Simulation summary

- NbVAs₂Cl₂ in No. 10: r2SCAN meta-GGA theoretical band gap Eg 0.0 eV
- ZrS₂, isolated sheet: DFT (PBE) theoretical band gap Eg 1.1 eV
- SnVS₄ in No. 65: DFT (PBEsol) theoretical band gap Eg 0.0 eV
- Ti₂CN in No. 59, +0.8% uniaxial strain along [010]: DFT (PBEsol) electronic DOS in a window of about ±0.2 eV centered on the Fermi energy 0.289 states/eV per atom, energy relative to the unstrained structure 0.997 meV/atom, uniaxial stress (+ tensile, − compressive) 4.316 GPa
- InCdAlO₄ in No. 160, at 7.5 GPa: r2SCAN+rVV10 theoretical lowest direct bandgap 1.719 eV
- ZrSi₅N₈ in No. 166: SevenNet-l3i5+D3(BJ) (machine-learned potential) single-crystal elastic constant C44 164.7 GPa, Poisson's ratio νH in the Hill approximation 0.237, polycrystalline P-wave velocity 10.60 km/s, polycrystalline transverse sound velocity 6.221 km/s, θD^el 981.4 K
- Ga4AlAs5 in Imm2, -1.5% uniaxial strain along [100]: DFT (PBEsol) theoretical band gap Eg 0.6 eV [observed: Al0.2Ga0.8As (alloy, F-43m): band gap 1.7 eV (film, host layers of quantum well solar cell)]
- Co₂RhRu in No. 65, +1.6% biaxial strain in the (001) plane: PET-OMat-S (machine-learned potential) average volume per atom 13 Å3/atom
- CuPt-ordered In2AsSb in R3m, +0.5% biaxial strain in the (10-10) plane: DFT (PBEsol) average volume per atom 32 Å3/atom
- monoclinic HfO₂ in No. 14, -1.5% biaxial strain in the (010) plane: WC harmonic average of the effective mass of holes over crystal directions 2.598 m0
- AuCu3-type In₃Y in No. 221: DFT (PBEsol) lowest ω_opt(Γ) (< 0 if imaginary) 94.74 cm⁻¹
- FeRhPtAl in Pmmm, at 1.5 GPa: optB88-vdW magnetization M 0.9 μB per atom